Simulation summary

Formula & Case & Method & Shortest Au-C bond to the ligand that leaves, measured in the reactant before dissociation [Å] & d_max(Au-C) to the leaving ligand in the reactant [Å] & Overall Wiberg-Mayer bond order between the leaving ligand and the rest of the complex & Bader charge of the leaving ligand in the reactant [e] & ΔE_elec for dissociation into unrelaxed fragments [kJ/mol] \\
\hline
gas-phase reaction AuMe3(vtms) → AuMe3 + SiMe3(vinyl) & vtms: vinyltrimethylsilane & PBE0-D3(BJ) & 2.310 & 2.331 & 0.42 & 0.13 & 135 \\
gas-phase reaction AuMe(vtms) → AuMe + SiMe3(vinyl) & vtms: vinyltrimethylsilane & PBE0-D3(BJ) & 2.221 & 2.235 & 0.61 & 0.11 & 147 \\